Calculated properties

A surface Ti atom (bonded to 5 O, and to N of the adsorbate; 1.0 Å below the adsorbate-free surface's top heavy atom) beside the adsorbed product of the step Hf(NMe2)4 → Hf(NMe2)3* + NMe2* on clean rutile TiO₂(110) (0.87 nm⁻² coverage) was studied in r2SCAN+rVV10 (remark: the product may have lower forms), where its shortest Ti–O bond length equals 1.95 angstrom, its d_max(Ti–O) equals 2.30 angstrom and its length of the Ti-N bond to the adsorbed species equals 1.89 angstrom. Within r2SCAN+rVV10, a surface Ti atom (bonded to 3 O, and to O and N of the adsorbate; 0.8 Å above the adsorbate-free surface's top heavy atom) beside intact adsorbed NO on O-terminated TiN(111) (1 ML of O on the sites of the next N layer, with H on one third of the O atoms) (1.08 nm⁻² coverage) (remark: an idealized termination; a bond of the surface opens) is found to have a shortest Ti–O bond length of 1.83 angstrom, a d_max(Ti–O) of 1.89 angstrom, a length of the Ti-O bond to the adsorbed species of 1.86 angstrom and a length of the Ti-N bond to the adsorbed species of 2.06 angstrom. Within r2SCAN+rVV10, a Ti atom (in C9H21O3Ti; bonded to 3 O, and to N of the surface) of the adsorbed product of the step N-H* + Ti(OiPr)4 → N-Ti(OiPr)3* + iPrOH on β-Si₃N₄(0001) surface with 6.0 NH₂ and 6.0 NH groups per nm² (0.67 nm⁻² coverage) (remark: the product may have lower forms) is found to have a shortest Ti–O bond length of 1.80 angstrom, a d_max(Ti–O) of 1.83 angstrom, a titanium–nitrogen bond distance to the surface of 1.89 angstrom and a height above the topmost non-hydrogen atom of the adsorbate-free surface of 1.8 angstrom.